{"compound": "WMo2Ni3Pd3", "space_group": "Pmmn, No. 59", "method": "r2SCAN", "density [g/cm³]": 11.89, "energy above competing phases [meV/atom]": 86, "cohesive energy [eV/atom]": 5.04, "states at Fermi level [per eV per atom]": 0.74}
{"compound": "Hg2P2Se6", "space_group": "C2/c", "experiment": "Hg2P2Se6 (monoclinic, C2/c): density 6.15 g/cm³ (calculated from X-ray cell)", "method": "r2SCAN+rVV10", "density [g/cm³]": 5.72, "energy above competing phases [meV/atom]": 26, "cohesive energy [eV/atom]": 2.63}
{"compound": "Ni14IrZn5N4", "space_group": "P4/m, No. 83", "method": "r2SCAN", "density [g/cm³]": 9.10, "cohesive energy [eV/atom]": 4.27, "states at Fermi level [per eV per atom]": 0.538}
{"compound": "Ga(OH)2Cl", "space_group": "Cc", "method": "r2SCAN", "density [g/cm³]": 3.24, "energy above competing phases [meV/atom]": 25, "cohesive energy [eV/atom]": 3.81}
{"compound": "Rb3Bi2V3O12", "space_group": "C2/c", "method": "r2SCAN", "density [g/cm³]": 5.09, "energy above competing phases [meV/atom]": -27, "cohesive energy [eV/atom]": 5.02}
{"compound": "TlLaTe2", "space_group": "R-3m, No. 166", "method": "r2SCAN+rVV10", "density [g/cm³]": 6.65, "cohesive energy [eV/atom]": 4.22}
{"compound": "Co2(SeO3)(TeO3)", "space_group": "R3, No. 146", "method": "r2SCAN+U+rVV10", "density [g/cm³]": 5.07, "energy above competing phases [meV/atom]": 31}
{"compound": "Hf2Ru4SnSi", "space_group": "P4/mmm, No. 123", "method": "r2SCAN", "density [g/cm³]": 12.18, "energy above competing phases [meV/atom]": 24, "cohesive energy [eV/atom]": 6.47}
{"compound": "Mg3CoO4", "space_group": "Pm-3m", "method": "r2SCAN+U", "density [g/cm³]": 4.33, "energy above competing phases [meV/atom]": -2}
{"compound": "PdCu5Sb3", "space_group": "Pmmn, No. 59", "method": "LDA", "density [g/cm³]": 9.32, "energy above competing phases [meV/atom]": 54, "states at Fermi level [per eV per atom]": 0.29}
{"compound": "GaSe", "space_group": "P-3m1, No. 164", "experiment": "GaSe (phase not stated): density 5.03 g/cm³ (298 K)", "method": "r2SCAN+rVV10", "density [g/cm³]": 5.01, "energy above competing phases [meV/atom]": 6, "cohesive energy [eV/atom]": 3.53}
{"compound": "AlGeTaO6", "space_group": "P42nm, No. 102", "method": "r2SCAN+rVV10", "density [g/cm³]": 7.02, "energy above competing phases [meV/atom]": 39, "cohesive energy [eV/atom]": 6.47}